DFT results

Within r²SCAN, rhombohedral Al4C3 (space group R-3m) (+3.6% biaxial strain in the (11-20) plane, other dimensions held) is found to have a calculated smallest direct gap of 2.178 eV.